Crystal, System, Functional, Vacuum work function [eV]
VSn2PtS8, "sheet, -1.6% biaxial strain in its plane", PBE, 5.85